Crystal & Symmetry & Functional & Incompressibility [GPa] \\
\hline
CoSnO2 & P63/mmc & PET-OMat-S (machine-learned potential) & 132 \\